First-principles data

| Crystal | Space group | Case | Functional | Remark | Computed band-gap energy [eV] | lab value |
|---|---|---|---|---|---|---|
| Mg2CdO3 (magnesium cadmium oxide) | P4/nmm | on the lattice of Mg2ZnO3 | PBEsol | - | 1.11 | - |
| BaCu2SiS4 | I-42m | - | HISS | - | 2.87 | - |
| SnSbSe | Pmn21 | - | HSE06 | - | 0.00 | - |
| Zn4MgTe4Se | I-4 | - | HSE06 | - | 2.36 | - |
| CdRhPdZn | F-43m | - | optB88-vdW | - | 0.00 | - |
| Fe2Si | P-3m1 | -0.5% biaxial strain in the (0001) plane | TM | - | 0.00 | - |
| In2Sc3N5 (indium scandium nitride) | C2/m | - | r2SCAN | - | 1.59 | - |
| Al2Ga2N3P | P3m1 | +1.6% uniaxial strain along [1-100] | HISS | - | 0.00 | - |
| SrCuZn2Ga | Imm2 | - | PBEsol | - | 0.00 | - |
| TlAlF4 (thallium aluminum fluoride) | P4/mmm | - | HSE06 | - | 5.49 | - |
| zincblende CoN | - | at 12 GPa | HISS | - | 0.00 | - |
| GaSe (gallium selenide) | C2/m | - | r²SCANh | - | 1.81 | GaSe (phase not stated): band gap = 2.0 eV |
| intermetallic CuAl | P2/m | - | r²SCAN+SOC | - | 0.00 | CuAl (C2/m): band gap = 0 eV (metallic, no gap) |
| Ti2V3CN4 | P-6m2 | on the lattice of Ti2Nb3CN4 | PBEsol+DMFT | - | 0.00 | - |
| K2TaNbO6 (potassium tantalum niobium oxide) | Imm2 | +1% biaxial strain in the (010) plane | HSE06 | - | 3.58 | unstrained KTa0.5Nb0.5O3 (alloy): band gap = 3.6 eV |
| AuCu6Si | P-6m2 | - | PBEsol | - | 0.00 | - |
| Li2O (lithium oxide) | P42/mnm | -2.4% biaxial strain in the (110) plane | PBE0 | - | 5.81 | unstrained Li2O (Fm-3m): band gap = 8.0 eV (single crystal) |
| Pb5S3Se2 | R-3m | - | BEEF-vdW | - | 0.64 | - |
| CsRbS2 (cesium rubidium sulfide) | Pmc21 | - | r2SCAN | - | 2.15 | - |
| Bi4S4Br2ICl | Fmm2 | - | LDA | - | 1.14 | - |
| HfCoZn | Cmcm | -0.75% uniaxial strain along [100] | rMS-RPBEl | - | 0.00 | - |
| NaCa2CsCl6 (sodium calcium cesium chloride) | R3 | - | DD-RSH-CAM | - | 8.70 | - |
| Zr4VWN6 (zirconium vanadium tungsten nitride) | C2/m | - | HSE06 | not the ground state | 0.00 | - |
| ilmenite-type ZnGeO3 | R-3 | -1.2% biaxial strain in the (0001) plane | HSE06 | - | 4.60 | - |
| SrPb5Te6 (strontium lead telluride) | C2/m | at 4.5 GPa | r2SCAN | - | 1.27 | - |
| Bi3SbSe6 | R3m | - | vdW-DF3-opt2 | doubtful: the gap is so narrow that the bands may be crossed or inverted | 0.06 | - |
| intermetallic Mg2NiAu4 | I4/mmm | - | HSE06 | - | 0.00 | - |
| SnPb6Si (tin lead silicide) | P3m1 | - | HSE06 | - | 0.00 | - |
| intermetallic TaGaAl2 | I4/mmm | - | HSE06 | - | 0.00 | - |
| CaCdZn2S4 | Amm2 | - | r²SCANh | - | 2.80 | - |
| anatase-type TaNO | - | - | HSE06 | - | 2.60 | TaNO (P21/c): band gap = 2.4 eV |
| intermetallic CoNi3Fe2 | P2/m | - | HISS | doubtful: it relaxed to a cell whose proportions differ from the given one's by over 8% | 0.00 | - |